Q: What does MACE-MPA-0 (machine-learned potential) give for SmSc2Pd3 (P4/mmm)?
A: The Hill shear modulus is 28.22 GPa, the Hill-averaged Young's modulus is 76.50 GPa, the C11 is 115.2 GPa, the C12 is 71.29 GPa, the C13 is 69.74 GPa and the C33 is 144.0 GPa.

Q: What does MACE-MPA-0 (machine-learned potential) give for Sc4Ag2MgCu (C2/m, No. 12) (SL with (m, n) = (2, 2))?
A: The Hill shear modulus is 28.14 GPa, the Hill-averaged Young's modulus is 73.57 GPa, the Poisson's ratio (Hill) is 0.307, the longitudinal wave speed cL in a polycrystal is 4.508 km/s, the transverse wave speed cT in a polycrystalline solid is 2.378 km/s and the Debye temperature ΘD from the average sound velocity is 290.8 K.

Task: estimate the PET-OMat-S (machine-learned potential) result for Ni6SnSb (P-3m1) (2 + 2 superlattice).
Answer: Hill shear modulus 59.15 GPa, Hill-averaged Young's modulus 158.8 GPa, Poisson's ratio (Hill) 0.343, longitudinal wave speed cL in a polycrystal 5.087 km/s, transverse wave speed cT in a polycrystalline solid 2.489 km/s and Debye temperature ΘD from the average sound velocity 355.1 K

Task: estimate the PET-OMat-S (machine-learned potential) result for LiCuAl2Se2S2 (C2, No. 5) (SL with (m, n) = (1, 1)).
Answer: Hill shear modulus 26.23 GPa, Hill-averaged Young's modulus 68.08 GPa, maximum phonon frequency at Γ (simulation cell) 411.1 cm-1, Poisson's ratio (Hill) 0.297, longitudinal wave speed cL in a polycrystal 5.143 km/s and transverse wave speed cT in a polycrystalline solid 2.761 km/s

Task: estimate the MACE-MPA-0 (machine-learned potential) result for ZrTiPd4 (Cmmm, No. 65).
Answer: Hill shear modulus 40.15 GPa, Hill-averaged Young's modulus 110.3 GPa, maximum phonon frequency at Γ (simulation cell) 206.2 cm-1, Poisson's ratio (Hill) 0.374, longitudinal wave speed cL in a polycrystal 4.616 km/s and transverse wave speed cT in a polycrystalline solid 2.071 km/s

Task: estimate the MACE-MPA-0 (machine-learned potential) result for YNi2SiGe (P4/nmm, No. 129) (SL with (m, n) = (1, 1)).
Answer: Hill shear modulus 56.35 GPa, Hill-averaged Young's modulus 146.4 GPa, C11 206.0 GPa, C12 59.79 GPa, C13 99.74 GPa and C33 162.4 GPa

Q: What does PET-OMat-S+D3(BJ) (machine-learned potential) give for Cs2AuCuTe2 (C2/m, No. 12)?
A: The Hill shear modulus is 4.00 GPa, the Hill-averaged Young's modulus is 10.71 GPa, the maximum phonon frequency at Γ (simulation cell) is 260.2 cm-1, the Poisson's ratio (Hill) is 0.339, the longitudinal wave speed cL in a polycrystal is 1.778 km/s and the transverse wave speed cT in a polycrystalline solid is 0.877 km/s.

Q: What does PET-OMat-S (machine-learned potential) give for Hf2NiCu3Al2 (P3m1, No. 156)?
A: The Hill shear modulus is 68.98 GPa, the Hill-averaged Young's modulus is 176.6 GPa, the C11 is 228.0 GPa, the C12 is 96.25 GPa, the C13 is 78.71 GPa and the C33 is 243.5 GPa.

Task: estimate the MACE-MPA-0 (machine-learned potential) result for MoV4 (I4/m, No. 87).
Answer: Hill shear modulus 41.37 GPa, Hill-averaged Young's modulus 116.2 GPa, C11 279.5 GPa, C12 188.7 GPa, C13 139.7 GPa and C33 322.8 GPa

Task: estimate the PET-OMat-S (machine-learned potential) result for InGa3PNAs2 (Pmm2, No. 25) (SL with (m, n) = (1, 1)).
Answer: Hill shear modulus 28.16 GPa, Hill-averaged Young's modulus 74.78 GPa, maximum phonon frequency at Γ (simulation cell) 413.3 cm-1, Poisson's ratio (Hill) 0.328, theoretical Vickers hardness (Hv, empirical model) 4.252 GPa and longitudinal wave speed cL in a polycrystal 4.605 km/s

Q: What does SevenNet-l3i5 (machine-learned potential) give for CsKRuI6 (F-43m, No. 216) (SL with (m, n) = (1, 1))?
A: The Hill shear modulus is 3.22 GPa, the Hill-averaged Young's modulus is 8.53 GPa, the maximum phonon frequency at Γ (simulation cell) is 187.9 cm-1, the Poisson's ratio (Hill) is 0.326, the longitudinal wave speed cL in a polycrystal is 1.677 km/s and the transverse wave speed cT in a polycrystalline solid is 0.853 km/s.

Q: What does PET-OMAD-S+D3(BJ) (machine-learned potential) give for InBiTeSe (R3m, No. 160) (SL with (m, n) = (1, 1))?
A: The Hill shear modulus is 16.90 GPa, the Hill-averaged Young's modulus is 44.95 GPa, the maximum phonon frequency at Γ (simulation cell) is 125.8 cm-1, the Poisson's ratio (Hill) is 0.330, the longitudinal wave speed cL in a polycrystal is 2.905 km/s and the transverse wave speed cT in a polycrystalline solid is 1.463 km/s.

Task: estimate the PET-OMat-S (machine-learned potential) result for LaYMnRh2 (Pmmm) (1 + 1 superlattice).
Answer: Hill shear modulus 20.94 GPa, Hill-averaged Young's modulus 57.85 GPa, Poisson's ratio (Hill) 0.382, longitudinal wave speed cL in a polycrystal 3.786 km/s, transverse wave speed cT in a polycrystalline solid 1.656 km/s and Debye temperature ΘD from the average sound velocity 201.0 K

Task: estimate the SevenNet-0 (machine-learned potential) result for Nb6TlIn (P-4m2, No. 115) (SL with (m, n) = (2, 2)).
Answer: Hill shear modulus 35.31 GPa, Hill-averaged Young's modulus 98.43 GPa, Poisson's ratio (Hill) 0.394, longitudinal wave speed cL in a polycrystal 4.605 km/s, transverse wave speed cT in a polycrystalline solid 1.927 km/s and Debye temperature ΘD from the average sound velocity 242.6 K

Q: What does MACE-MPA-0 (machine-learned potential) give for Co2Ni2SnSi (Pmc2_1, No. 26) (SL with (m, n) = (1, 1))?
A: The Hill shear modulus is 58.21 GPa, the Hill-averaged Young's modulus is 156.4 GPa, the maximum phonon frequency at Γ (simulation cell) is 344.4 cm-1, the Poisson's ratio (Hill) is 0.343, the longitudinal wave speed cL in a polycrystal is 5.331 km/s and the transverse wave speed cT in a polycrystalline solid is 2.605 km/s.

Q: What does MACE-MPA-0 (machine-learned potential) give for TiIr2 (C2/m, No. 12)?
A: The Hill shear modulus is 128.2 GPa, the Hill-averaged Young's modulus is 331.9 GPa, the Poisson's ratio (Hill) is 0.295, the longitudinal wave speed cL in a polycrystal is 5.209 km/s, the transverse wave speed cT in a polycrystalline solid is 2.810 km/s and the Debye temperature ΘD from the average sound velocity is 380.9 K.